Simulation summary

Compound	System	Theory	Remark	Gibbs free energy of activation ΔG‡ at 80 °C for the greatest climb from the reactants or any previously reached minimum [kJ/mol]	log₁₀(k_TST/s⁻¹) per bond (80 °C, [preassociated etchant] = 1 M)
the aqueous cleavage of the Si-O bond of Si(OSiH3)2(OH)-OSiH3 (a cluster model of SiO2) by HCl	3 further explicit waters, etchant at 1 mol/L, its parts already together, direct path with no adduct	ωB97M-V/SMD//B3LYP-D4	this method missed its lab check; the change with temperature is unreliable	96.2	-1.4